At the RPBE on r²SCAN+rVV10 geometries level, the W/o-Hf0.5Zr0.5O2/W stack in short circuit ((001)-oriented Pca2_1 film, (110)-oriented metal) (8 cation planes thick, ordered alloy, bcc W strained to fit the film, single domain, polarization counted from cubic fluorite, with Ge in place of all the outermost cations at its top interface, polarized toward the top interface) (remark: not checked against measurements; an interface reacted) shows an E_z in the film (+z along the out-of-plane polarization) of -0.4 MV/cm.
According to TASK on r²SCAN+rVV10 geometries, a zero-bias junction of FE HfO2(001) (Pca2_1) with Ti-terminated TiN(111) on both sides (8 cation planes thick, rock-salt TiN strained to fit the film, abrupt single-domain model, polarization counted from cubic fluorite, with 1/2 O removed and 1/2 F added for each outermost cation at its top interface, polarized away from the top interface) (remark: not checked against measurements) has an E_z in the film (+z along the out-of-plane polarization) of -0.3 MV/cm.
According to LDA on r²SCAN+rVV10 geometries, the Mo/o-HfO2/Mo stack in short circuit ((001)-oriented Pca2_1 film, (110)-oriented metal) (8 cation planes thick, bcc Mo strained to fit the film, abrupt single-domain model, polarization counted from cubic fluorite, with 1/2 O added and 1/2 H added for each outermost cation at its top interface, polarized away from the top interface) (remark: not checked against measurements) has an E_z in the film (+z along the out-of-plane polarization) of 2.4 MV/cm.
At the PBEsol on r²SCAN+rVV10 geometries level, a shorted capacitor of tetragonal (P4mm) BaTiO3 (001) between Cr(001) electrodes (17 cation planes thick, ending in BaO, bcc Cr strained to fit the film, started as one domain, polarity named as it started) (remark: not checked against measurements; the film split into two opposed domains, so its polarization and field are only means; carriers spilled into the film in r2SCAN+rVV10, so barriers and fields reflect a pinned band edge, not the interface; rough, as the potential in the film isn't linear) shows an E_z in the film (+z along the out-of-plane polarization) of 0.0 MV/cm.